Calculated properties

Crystal, Functional, Remark, Net magnetic moment [μB per atom]
cubic K₂NiFe(CN)₆, DFT (r2SCAN), the magnetic order is undecided, 0.12